With DFT-r2SCAN, we obtain for monoclinic Ca2Ag3Au (#8) an ε2^inter(0.5 eV) of 68, an ε2^inter(0.75 eV) of 32, an ε2^inter(1 eV) of 16, an ε2^inter(1.25 eV) of 16, an ε2^inter(1.5 eV) of 16 and an ε2^inter(2 eV) of 16.
Calculations on orthorhombic Sr6In5Al (#65) with DFT-r2SCAN yield an ε2^inter(0.5 eV) of 14, an ε2^inter(0.75 eV) of 13, an ε2^inter(1 eV) of 12, an ε2^inter(1.25 eV) of 18, an ε2^inter(1.5 eV) of 17 and an ε2^inter(2 eV) of 9.1.
With DFT-r2SCAN, we obtain for monoclinic VNi4Ga (#12) an ε2^inter(0.5 eV) of 82, an ε2^inter(0.75 eV) of 56, an ε2^inter(1 eV) of 41, an ε2^inter(1.25 eV) of 29, an ε2^inter(1.5 eV) of 37 and an ε2^inter(2 eV) of 41.
Calculations on monoclinic Zn5Ga6Al (#12) with DFT-r2SCAN yield an ε2^inter(3 eV) of 13 and an ε2^inter(5 eV) of 1.8.
With r2SCAN+rVV10, we obtain for cubic La4AsS3 (#221) an ε2^inter(0.5 eV) of 11, an ε2^inter(0.75 eV) of 2.4, an ε2^inter(1 eV) of 1.6, an ε2^inter(1.25 eV) of 1.3, an ε2^inter(1.5 eV) of 1.1 and an ε2^inter(2 eV) of 1.7.
With DFT-r2SCAN, we obtain for tetragonal PtAu2 (#139) an ε2^inter(3 eV) of 10 and an ε2^inter(5 eV) of 5.4.
Calculations on orthorhombic Sr2PbGe2 (#65) with DFT-r2SCAN yield an ε2^inter(0.5 eV) of 22, an ε2^inter(0.75 eV) of 18, an ε2^inter(1 eV) of 25, an ε2^inter(1.25 eV) of 14, an ε2^inter(1.5 eV) of 12 and an ε2^inter(2 eV) of 12.
With DFT-r2SCAN, we obtain for hexagonal YPd3 (#194) an ε2^inter(3 eV) of 20 and an ε2^inter(5 eV) of 7.7.
Calculations on monoclinic Zr2NiGeSi (#12) with DFT-r2SCAN yield an ε2^inter(0.5 eV) of 50, an ε2^inter(0.75 eV) of 34, an ε2^inter(1 eV) of 27, an ε2^inter(1.25 eV) of 23, an ε2^inter(1.5 eV) of 23 and an ε2^inter(2 eV) of 19.
With DFT-r2SCAN, we obtain for hexagonal Ni6Sb2P (#189) an ε2^inter(3 eV) of 8.8 and an ε2^inter(5 eV) of 8.9.
With DFT-r2SCAN, we obtain for cubic HfCo4Cu (#216) an ε2^inter(0.5 eV) of 57, an ε2^inter(0.75 eV) of 66, an ε2^inter(1 eV) of 71, an ε2^inter(1.25 eV) of 32, an ε2^inter(1.5 eV) of 38 and an ε2^inter(2 eV) of 19.
With DFT-r2SCAN, we obtain for rhombohedral Ba3Pt8Ga (#160) an ε2^inter(3 eV) of 15 and an ε2^inter(5 eV) of 7.3.